Computed values

a Ga vacancy near the interface of a SiO2 layer on a GaN(1-100) substrate (distance from interface 2 into GaN = 4.3 Å, 4 bonds to N) was studied in HSE (remark: one site in one model; the defect moves or rebonds away from this site), where its net spin moment (charge state +4) equals 1 μB, its shortest distance across the vacancy, N-N (charge state +4) equals 1.10 Å and its largest Hirshfeld spin of one atom, on N (charge state +4) equals 0.77 μB. Within HSE, a vacancy on the Si site near the SiO2-on-4H-SiC(11-20) interface (0.7 Å deep in the 4H-SiC at interface 1, bonded to 3 C atoms and 1 O atoms) (remark: one site in one model; the defect moves or rebonds away from this site; its rebonding leaves an atom further out short of a bond) is found to have a net spin moment (charge state -1) of 1 μB, a shortest distance across the vacancy, C-C (charge state -1) of 1.51 Å and a largest Hirshfeld spin of one atom, on C (charge state -1) of 0.46 μB. a missing arsenic atom near the interface of Al0.25Ga0.75As coherently grown on GaAs(001) (2.1 Å from interface 1 on the Al0.25Ga0.75As side, at a site with 1 Al and 3 Ga nearest neighbours) was studied in HSE (remark: one site in one model), where its net spin moment (charge state +1) equals 0.00 μB and its shortest distance across the vacancy, Al-Ga (charge state +1) equals 3.00 Å. Within HSE, an O vacancy with added 2 H near the interface of amorphous Al2O3 on ZnO(11-20) (distance from interface 1 into the amorphous Al2O3: 0.5 Å) (remark: one site in one model; the passivant doesn't stay bonded at the defect) is found to have a net spin moment (charge state +4) of 0.00 μB.